Simulation summary

TASK on r²SCAN geometries predicts that molybdenum-doped rutile GeO2 (P42/mnm), 2.08% Ge-site substitution, 7.5×10²⁰ cm⁻³ (periodic neutral impurities, r2SCAN lattice of the undoped host, spin-orbit coupling neglected) (remark: not checked against measurements) has an average energy above EV of the second-lowest minority-spin Mo d-derived level in the CB of 4.74 eV, an E_min − E_VBM of the second-lowest minority-spin Mo d level in the conduction band of 4.72 eV, a top of the second-lowest minority-spin Mo d state within the conduction band, measured from the VBM of 4.75 eV, an occupation of the second-lowest resonant Mo d level in the conduction band, spin-minority channel of 0.0 % and an on-site Mo weight of the 2nd-lowest minority-spin Mo d state in the CB of 68 %.